{"compound": "Co16Si7Ta6", "space_group": "Fm-3m, no. 225", "method": "DFT-r2SCAN", "electronic density of states at the Fermi level N(EF) [per eV per atom]": 0.70}